Stillinger-Weber (force field) gives Cd4HgS3Se2 [Imm2] a G_VRH of 33.49 GPa, an E_Hill of 84.54 GPa, a ν (Hill average) of 0.262, a speed of sound (longitudinal, polycrystalline) of 4.240 km s⁻¹, an aggregate shear-wave velocity VS of 2.408 km s⁻¹ and a Debye temperature from elastic constants of 269.0 K. GGA-PBEsol predicts that Pb5SnS4Se2 [P-3m1] has a G_VRH of 31.42 GPa, an E_Hill of 79.75 GPa, an elastic stiffness constant C11 of 97.38 GPa, an elastic stiffness constant C12 of 29.39 GPa, an elastic stiffness constant C13 of 45.82 GPa and an elastic stiffness constant C33 of 81.63 GPa. MACE-MPA-0 (machine-learned potential) predicts that ZnCuMo2O8 [P-1] has a G_VRH of 27.34 GPa, an E_Hill of 70.72 GPa, a highest Gamma-point phonon wavenumber of the calculated cell of 809.7 cm^-1, a ν (Hill average) of 0.293, a speed of sound (longitudinal, polycrystalline) of 4.324 km s⁻¹ and an aggregate shear-wave velocity VS of 2.339 km s⁻¹. PET-OMat-S (machine-learned potential) predicts that Ti2NbAl3 [Cmmm] has a G_VRH of 62.24 GPa, an E_Hill of 159.5 GPa, a ν (Hill average) of 0.281, a speed of sound (longitudinal, polycrystalline) of 6.705 km s⁻¹, an aggregate shear-wave velocity VS of 3.698 km s⁻¹ and a Debye temperature from elastic constants of 483.0 K. EAM (force field) predicts that CoNiCu6 [R3m] has a G_VRH of 55.91 GPa, an E_Hill of 147.9 GPa, an elastic stiffness constant C11 of 241.4 GPa, an elastic stiffness constant C12 of 102.9 GPa, an elastic stiffness constant C13 of 80.36 GPa and an elastic stiffness constant C33 of 244.4 GPa. SevenNet-0 (machine-learned potential) gives Sr2CaCu3O6 [C2/m] a G_VRH of 58.69 GPa, an E_Hill of 149.8 GPa, a highest Gamma-point phonon wavenumber of the calculated cell of 494.8 cm^-1, a SrCuO2–CaCuO2 mixing energy (P4/mmm endmembers as reference) of 7.662 meV per atom, a ν (Hill average) of 0.277 and a speed of sound (longitudinal, polycrystalline) of 5.984 km s⁻¹. HSE06 hybrid DFT gives Ag2Al2TeSe3 [Fmm2] a G_VRH of 18.56 GPa, an E_Hill of 49.82 GPa, an AgAlSe2–AgAlTe2 mixing energy (P-4m2 endmembers as reference) of 9.456 meV per atom, a ν (Hill average) of 0.342, a speed of sound (longitudinal, polycrystalline) of 3.917 km s⁻¹ and an aggregate shear-wave velocity VS of 1.918 km s⁻¹. SevenNet-0 (machine-learned potential) predicts that NaLiCuF6 [P312] (remark: doubtful: the cell is unstable against strain in DFT) has a G_VRH of 12.96 GPa, an E_Hill of 34.25 GPa, an elastic stiffness constant C11 of 54.57 GPa, an elastic stiffness constant C12 of 27.04 GPa, an elastic stiffness constant C13 of 24.95 GPa and an elastic stiffness constant C33 of 34.34 GPa. PET-OMat-S (machine-learned potential) gives Zn2HgS3 [Cmc21] a G_VRH of 25.73 GPa, an E_Hill of 67.82 GPa, a highest Gamma-point phonon wavenumber of the calculated cell of 310.8 cm^-1, a ν (Hill average) of 0.318, a speed of sound (longitudinal, polycrystalline) of 4.251 km s⁻¹ and an aggregate shear-wave velocity VS of 2.197 km s⁻¹. MACE-MPA-0 (machine-learned potential) gives MgNb3O8 [Cm] a G_VRH of 45.44 GPa, an E_Hill of 123.0 GPa and a ν (Hill average) of 0.353. PET-OMat-S (machine-learned potential) gives CaRuB [P4/nmm] a G_VRH of 41.78 GPa, an E_Hill of 94.49 GPa, an elastic stiffness constant C11 of 141.2 GPa, an elastic stiffness constant C12 of 16.85 GPa, an elastic stiffness constant C13 of 9.52 GPa and an elastic stiffness constant C33 of 61.21 GPa. MACE-MPA-0 (machine-learned potential) gives Al9Ni4Pt2 [R3] a G_VRH of 78.78 GPa, an E_Hill of 200.3 GPa, a highest Gamma-point phonon wavenumber of the calculated cell of 383.4 cm^-1, an Al3Ni2–Al3Pt2 mixing energy (P-3m1 endmembers as reference) of 14.19 meV per atom, a ν (Hill average) of 0.271 and a speed of sound (longitudinal, polycrystalline) of 6.199 km s⁻¹. PET-OMat-S (machine-learned potential) gives Y4Hf2AsP5 [C2/m] a G_VRH of 65.17 GPa, an E_Hill of 160.1 GPa, a highest Gamma-point phonon wavenumber of the calculated cell of 329.6 cm^-1, an Y2HfP3–Y2HfAs3 mixing energy (P-3m1 endmembers as reference) of -0.613 meV per atom, a ν (Hill average) of 0.228 and a speed of sound (longitudinal, polycrystalline) of 5.481 km s⁻¹. MEAM (force field) gives Pd7Ni5 [C2/m] a G_VRH of 58.99 GPa, an E_Hill of 160.2 GPa, a ν (Hill average) of 0.358, a speed of sound (longitudinal, polycrystalline) of 4.988 km s⁻¹, an aggregate shear-wave velocity VS of 2.344 km s⁻¹ and a Debye temperature from elastic constants of 330.8 K. SevenNet-l3i5 (machine-learned potential) predicts that Pd4InGa5 [Cm] has a G_VRH of 14.78 GPa, an E_Hill of 42.22 GPa, a highest Gamma-point phonon wavenumber of the calculated cell of 199.6 cm^-1, a Pd2In3–Pd2Ga3 mixing energy (P-3m1 endmembers as reference) of 4.956 meV per atom, a ν (Hill average) of 0.428 and a speed of sound (longitudinal, polycrystalline) of 3.738 km s⁻¹. SevenNet-0 (machine-learned potential) predicts that MoIr2Co [I4/mmm] has a G_VRH of 62.81 GPa, an E_Hill of 173.8 GPa, an elastic stiffness constant C11 of 321.9 GPa, an elastic stiffness constant C12 of 231.9 GPa, an elastic stiffness constant C13 of 230.9 GPa and an elastic stiffness constant C33 of 251.8 GPa.